First-principles data

| Compound | Space group | Case | Theory | Result |
|---|---|---|---|---|
| WMoGeSi3 | Pm | +2% (001) biaxial strain, out-of-plane dimension fixed | PBEsol | average nearest-neighbor distance ⟨d_NN⟩ 2.595 Å; distance from tungsten to the closest atom in its first coordination shell 2.593 Å; longest W–X distance (X = first-shell neighbor) 2.720 Å |
| ordered Mg0.5Zn0.5F2 | P-42_1m | +2% (001) biaxial strain, out-of-plane dimension fixed | PBE | average nearest-neighbor distance ⟨d_NN⟩ 2.044 Å; distance from magnesium to the closest atom in its first coordination shell 2.036 Å; longest Mg–X distance (X = first-shell neighbor) 2.075 Å |
| SnAl2GeO6 | R3 | +2.4% biaxial strain in the (0001) plane, other dimensions held | PBEsol | average nearest-neighbor distance ⟨d_NN⟩ 1.962 Å; distance from tin to the closest atom in its first coordination shell 2.338 Å; longest Sn–X distance (X = first-shell neighbor) 2.338 Å |
| ordered GaTe0.5Se0.5 | R3m | +2% (0001) biaxial strain, out-of-plane dimension fixed | PBE+D3(BJ) | average nearest-neighbor distance ⟨d_NN⟩ 2.530 Å; distance from tellurium to the closest atom in its first coordination shell 2.660 Å; longest Te–X distance (X = first-shell neighbor) 2.660 Å |
| CuFe | P-6m2 | on the lattice of NiFe | PBEsol | average nearest-neighbor distance ⟨d_NN⟩ 2.473 Å; mean distance between the copper site and the 12 closest atoms 2.477 Å |
| VNbC2 | P-6m2 | -3% (0001) biaxial strain, out-of-plane dimension fixed | PBEsol | average nearest-neighbor distance ⟨d_NN⟩ 2.072 Å; distance from vanadium to the closest atom in its first coordination shell 2.039 Å; longest V–X distance (X = first-shell neighbor) 2.039 Å |
| Ga2SeTe2 | - | nanosheet | PBEsol | average nearest-neighbor distance ⟨d_NN⟩ 2.714 Å; distance between the outermost atomic planes 6.471 Å; length of lattice vector a 3.814 Å; mean distance between the gallium site and the 6 closest atoms 2.733 Å |
| Ba3HfSn2O9 | P4/mmm | -3% (001) biaxial strain, out-of-plane dimension fixed | r2SCAN | average nearest-neighbor distance ⟨d_NN⟩ 2.190 Å; distance from barium to the closest atom in its first coordination shell 2.847 Å; longest Ba–X distance (X = first-shell neighbor) 2.896 Å |
| TaMoCN | P3m1 | strained +3.6% in shear between [0001] and [1-100] | PBE | average nearest-neighbor distance ⟨d_NN⟩ 2.176 Å; distance from nitrogen to the closest atom in its first coordination shell 2.183 Å; longest N–X distance (X = first-shell neighbor) 2.328 Å |
| AlB3Sb4 | P-43m | strained +4.5% in shear between [001] and [110] | r2SCAN | average nearest-neighbor distance ⟨d_NN⟩ 2.346 Å; distance from boron to the closest atom in its first coordination shell 2.312 Å; longest B–X distance (X = first-shell neighbor) 2.381 Å |
| HfTi2Nb2N5 | R-3m | +2.4% axial strain along [11-20] at fixed cross-section | PBEsol | average nearest-neighbor distance ⟨d_NN⟩ 2.149 Å; distance from hafnium to the closest atom in its first coordination shell 2.205 Å; longest Hf–X distance (X = first-shell neighbor) 2.228 Å |
| 3R-MoS2 | R3m | +1% (0001) biaxial strain, out-of-plane dimension fixed | PBE+D3(BJ) | average nearest-neighbor distance ⟨d_NN⟩ 2.406 Å; distance from sulfur to the closest atom in its first coordination shell 2.406 Å; longest S–X distance (X = first-shell neighbor) 2.407 Å |
| ordered ZrSe0.5S0.5 | Imm2 | fixed Ti2SeS cell | r2SCAN | average nearest-neighbor distance ⟨d_NN⟩ 2.532 Å; mean distance between the zirconium site and the 6 closest atoms 2.543 Å |
| TiRuO4 | Cmmm | +2.4% shear strain between [001] and [010] | PBEsol | average nearest-neighbor distance ⟨d_NN⟩ 1.950 Å; distance from titanium to the closest atom in its first coordination shell 1.956 Å; longest Ti–X distance (X = first-shell neighbor) 1.989 Å |
| GaAl2N3 | P-3m1 | +2.4% (0001) biaxial strain, out-of-plane dimension fixed | PBE | average nearest-neighbor distance ⟨d_NN⟩ 2.098 Å; distance from nitrogen to the closest atom in its first coordination shell 2.079 Å; longest N–X distance (X = first-shell neighbor) 2.144 Å |
| Na2PF | P3 | +1.5% uniaxial strain along [0001], other dimensions held | PBEsol | average nearest-neighbor distance ⟨d_NN⟩ 2.193 Å; distance from phosphorus to the closest atom in its first coordination shell 1.900 Å; longest P–X distance (X = first-shell neighbor) 2.080 Å |
| TiCo2Ta | P4/mmm | +3.6% shear strain between [001] and [110] | PBEsol | average nearest-neighbor distance ⟨d_NN⟩ 2.557 Å; distance from cobalt to the closest atom in its first coordination shell 2.557 Å; longest Co–X distance (X = first-shell neighbor) 2.619 Å |
| BiGaO3 | R3c | -2.25% (0001) biaxial strain, out-of-plane dimension fixed | PBEsol | average nearest-neighbor distance ⟨d_NN⟩ 1.998 Å; distance from bismuth to the closest atom in its first coordination shell 2.328 Å; longest Bi–X distance (X = first-shell neighbor) 2.412 Å |
| NiCoPtAl3 | P4mm | fixed RhCoPtAl3 cell | PBE | average nearest-neighbor distance ⟨d_NN⟩ 2.556 Å; mean distance between the nickel site and the 14 closest atoms 2.737 Å |
| SiTe2 | - | sheet | PBE | average nearest-neighbor distance ⟨d_NN⟩ 2.729 Å; distance between the outermost atomic planes 3.252 Å; length of lattice vector a 3.797 Å; mean distance between the silicon site and the 6 closest atoms 2.729 Å |
| Hf4AlC3 | P6_3/mmc | fixed Nb4AlC3 cell | PBE | average nearest-neighbor distance ⟨d_NN⟩ 2.277 Å; mean first-shell distance ⟨R⟩ for the Hf site 2.230 Å |
| MoVS2Se2 | P-6m2 | +1.5% (0001) biaxial strain, out-of-plane dimension fixed | PBE+D3(BJ) | average nearest-neighbor distance ⟨d_NN⟩ 2.451 Å; distance from molybdenum to the closest atom in its first coordination shell 2.523 Å; longest Mo–X distance (X = first-shell neighbor) 2.523 Å |
| SnGeO2 | - | sheet | PBE | average nearest-neighbor distance ⟨d_NN⟩ 1.986 Å; distance between the outermost atomic planes 2.574 Å; length of lattice vector a 5.070 Å; lattice constant b 5.485 Å; mean distance between the tin site and the 3 closest atoms 2.165 Å |
| KSc2AgO4 | C2/m | +3% uniaxial strain along [100], other dimensions held | PBEsol | average nearest-neighbor distance ⟨d_NN⟩ 2.145 Å; distance from silver to the closest atom in its first coordination shell 2.251 Å; longest Ag–X distance (X = first-shell neighbor) 2.251 Å |
| Te4Se5 | P1 | +1.5% (100) biaxial strain, out-of-plane dimension fixed | PBEsol | average nearest-neighbor distance ⟨d_NN⟩ 2.603 Å; distance from tellurium to the closest atom in its first coordination shell 2.651 Å; longest Te–X distance (X = first-shell neighbor) 3.330 Å |
| ordered Al0.25Ga0.75P | P-43m | +3% (001) biaxial strain, out-of-plane dimension fixed | PBEsol | average nearest-neighbor distance ⟨d_NN⟩ 2.405 Å; distance from phosphorus to the closest atom in its first coordination shell 2.404 Å; longest P–X distance (X = first-shell neighbor) 2.407 Å |
| CoAuSe4 | P21/c | +2% biaxial strain in the (001) plane, other dimensions held | PBE | average nearest-neighbor distance ⟨d_NN⟩ 2.484 Å; distance from gold to the closest atom in its first coordination shell 2.598 Å; longest Au–X distance (X = first-shell neighbor) 3.059 Å |
| BaCaZr2O6 | P4/mmm | fixed BaSrZr2O6 cell | PBE | average nearest-neighbor distance ⟨d_NN⟩ 2.255 Å; mean distance between the calcium site and the 12 closest atoms 2.923 Å |
| BeO | P4_2/mnm | +2% (001) biaxial strain, out-of-plane dimension fixed | PBEsol | average nearest-neighbor distance ⟨d_NN⟩ 1.635 Å; distance from oxygen to the closest atom in its first coordination shell 1.635 Å; longest O–X distance (X = first-shell neighbor) 1.698 Å |
| VNbN2 | P3m1 | fixed TaNbN2 cell | PBE | average nearest-neighbor distance ⟨d_NN⟩ 1.987 Å; mean distance between the vanadium site and the 4 closest atoms 1.988 Å |
| Ca2TiMnO6 | Fm-3m | on the lattice of Sr2TiMnO6 | PBEsol | average nearest-neighbor distance ⟨d_NN⟩ 2.055 Å; mean distance between the calcium site and the 12 closest atoms 2.708 Å |
| Hg2Cd2O3Se | P4/mmm | fixed Hg2Cd2O3S cell | PBEsol | average nearest-neighbor distance ⟨d_NN⟩ 2.288 Å; mean distance between the selenium site and the 6 closest atoms 2.583 Å |